Compound; Symmetry; Case; Theory; Remark; Result
4H-SiC; P63mc; Ga on Si's site, 4H polytype, hexagonal (h) Si site, charge -1, no free-carrier scattering, 1e20 defects/cm³; r2SCAN + T-matrix and Boltzmann transport; "this method missed its lab check on dopants that give free carriers; the defect's scattering is probably a little low"; "mean phonon-defect scattering rate from the force-constant change alone (2 THz) 0.0095 ns⁻¹; mean phonon-defect scattering rate from the force-constant change alone (3 THz) 0.050 ns⁻¹; mean phonon-defect scattering rate from the force-constant change alone (4 THz) 0.19 ns⁻¹; mean phonon-defect scattering rate from the force-constant change alone (6 THz) 2.1 ns⁻¹; mean phonon-defect scattering rate from the force-constant change alone (8 THz) 24 ns⁻¹; mean phonon-defect scattering rate from the force-constant change alone (12 THz) 31 ns⁻¹"
alpha-Al2O3; -; Bi-on-Al substitution, defect conc. 1E20/cm³, charge 0; HSE06 (partly with r2SCAN force constants) + T-matrix and Boltzmann transport; the same calculation in r2SCAN missed its lab check; "mean phonon-defect scattering rate from the force-constant change alone (2 THz) 0.82 ns⁻¹; mean phonon-defect scattering rate from the force-constant change alone (3 THz) 4.4 ns⁻¹; mean phonon-defect scattering rate from the force-constant change alone (4 THz) 16 ns⁻¹; mean phonon-defect scattering rate from the force-constant change alone (6 THz) 170 ns⁻¹; mean phonon-defect scattering rate from the force-constant change alone (8 THz) 180 ns⁻¹; mean phonon-defect scattering rate from the force-constant change alone (12 THz) 200 ns⁻¹"
MgO; Fm-3m; interstitial H, charge +1, no free-carrier scattering, 1e20 defects/cm³; HSE06 (partly with r2SCAN force constants) + T-matrix and Boltzmann transport; "the same calculation in r2SCAN missed its lab check on dopants that give free carriers; the defect's scattering is probably a little low"; "mean phonon-defect scattering rate from the force-constant change alone (2 THz) 1.5 ns⁻¹; mean phonon-defect scattering rate from the force-constant change alone (3 THz) 8.9 ns⁻¹; mean phonon-defect scattering rate from the force-constant change alone (4 THz) 33 ns⁻¹; mean phonon-defect scattering rate from the force-constant change alone (6 THz) 110 ns⁻¹; mean phonon-defect scattering rate from the force-constant change alone (8 THz) 91 ns⁻¹; mean phonon-defect scattering rate from the force-constant change alone (12 THz) 120 ns⁻¹"
ZnInGaO4; #160; N-on-O substitution, 1×10^20 uncharged defects per cm³, each with 1 unpaired electron, at O positions with 3 Ga and 1 Zn in the first shell, ordered lattice; r2SCAN + T-matrix and Boltzmann transport; "this method missed its lab check; leaves out scattering by the defect's spin or reorientation; the real, disordered material conducts heat much less well"; "mean phonon-defect scattering rate from the force-constant change alone (0.5 THz) 0.0010 ns⁻¹; mean phonon-defect scattering rate from the force-constant change alone (1 THz) 0.022 ns⁻¹; mean phonon-defect scattering rate from the force-constant change alone (1.5 THz) 0.15 ns⁻¹; mean phonon-defect scattering rate from the force-constant change alone (2 THz) 0.72 ns⁻¹; mean phonon-defect scattering rate from the force-constant change alone (3 THz) 15 ns⁻¹; mean phonon-defect scattering rate from the force-constant change alone (4 THz) 5.3 ns⁻¹"
wurtzite ZnO; #186; C-on-O substitution, 1×10^20 uncharged defects per cm³, each with 2 unpaired electrons; r2SCAN + T-matrix and Boltzmann transport; "this method missed its lab check; leaves out scattering by the defect's spin or reorientation; the change in the bonds probably reaches beyond the atoms calculated"; "mean phonon-defect scattering rate from the force-constant change alone (1.5 THz) 7.9 ns⁻¹; mean phonon-defect scattering rate from the force-constant change alone (2 THz) 22 ns⁻¹; mean phonon-defect scattering rate from the force-constant change alone (3 THz) 25 ns⁻¹; mean phonon-defect scattering rate from the force-constant change alone (4 THz) 18 ns⁻¹"
bixbyite In2O3; -; Sc-on-In substitution, In site with C2 symmetry, neutral charge state, defect concentration 1 × 10²⁰ cm⁻³; HSE06 (partly with r2SCAN force constants) + T-matrix and Boltzmann transport; the same calculation in r2SCAN missed its lab check; "mean phonon-defect scattering rate from the force-constant change alone (0.5 THz) 0.00030 ns⁻¹; mean phonon-defect scattering rate from the force-constant change alone (1 THz) 0.0072 ns⁻¹; mean phonon-defect scattering rate from the force-constant change alone (1.5 THz) 0.050 ns⁻¹; mean phonon-defect scattering rate from the force-constant change alone (2 THz) 0.21 ns⁻¹; mean phonon-defect scattering rate from the force-constant change alone (3 THz) 1.5 ns⁻¹; mean phonon-defect scattering rate from the force-constant change alone (4 THz) 2.9 ns⁻¹"
zinc-blende AlAs; F-43m; interstitial Cu, charge +1, no free-carrier scattering, 1e20 defects/cm³; PBEsol (partly with r2SCAN force constants) + T-matrix and Boltzmann transport; "the same calculation in r2SCAN missed its lab check on dopants that give free carriers; the defect's scattering is probably a little low"; "mean phonon-defect scattering rate from the force-constant change alone (0.5 THz) 0.0033 ns⁻¹; mean phonon-defect scattering rate from the force-constant change alone (1 THz) 0.078 ns⁻¹; mean phonon-defect scattering rate from the force-constant change alone (1.5 THz) 1.0 ns⁻¹; mean phonon-defect scattering rate from the force-constant change alone (2 THz) 48 ns⁻¹; mean phonon-defect scattering rate from the force-constant change alone (3 THz) 37 ns⁻¹; mean phonon-defect scattering rate from the force-constant change alone (4 THz) 49 ns⁻¹"
wurtzite AlN; #186; Sb-on-Al substitution, 1×10²⁰ cm⁻³ of defects in the +2 charge state, neglecting phonon-carrier scattering; HSE06 (partly with r2SCAN force constants) + T-matrix and Boltzmann transport; "the same calculation in r2SCAN missed its lab check on dopants that give free carriers; the defect's scattering is probably a little low"; "mean phonon-defect scattering rate from the force-constant change alone (2 THz) 0.094 ns⁻¹; mean phonon-defect scattering rate from the force-constant change alone (3 THz) 0.60 ns⁻¹; mean phonon-defect scattering rate from the force-constant change alone (4 THz) 2.0 ns⁻¹; mean phonon-defect scattering rate from the force-constant change alone (6 THz) 12 ns⁻¹; mean phonon-defect scattering rate from the force-constant change alone (8 THz) 61 ns⁻¹; mean phonon-defect scattering rate from the force-constant change alone (12 THz) 37 ns⁻¹"